Calculated properties

formula & symmetry & theory & result \\
\hline
SnKO2 & P-1 & r2SCAN & mean Bader charge (K) 0.84 e; mean Bader charge (Sn) 1.85 e; mean Bader charge (O) -1.34 e \\
KCrSe2O8 & C2/m & r2SCAN shifted to the HSE06 gap & refractive index at 589 nm (along a) 1.73; refractive index at 589 nm (along b) 1.74; refractive index at 589 nm (perpendicular to the ab plane) 1.76 \\